Computed values

Within DFT (r2SCAN), the (110) surface of NiCuAl [I4mm] (12.3 Å film) is found to have a vacuum work function of 4.84 eV.

Within DFT (LDA), the (100) surface of IrPtO4 [P-421m] (6.9 Å film) is found to have a vacuum work function of 6.80 eV.

Within DFT-PBE, the hexagonal-diamond Ge(0001) surface [P6$_{3}$/mmc] (13.4 Å film, hydrogen-capped) is found to have a vacuum work function of 4.31 eV.

A (110) slab of FeN (about 9 Å thick, with Al for the outermost Fe) was studied in DFT (LDA), where its vacuum work function equals 4.68 eV.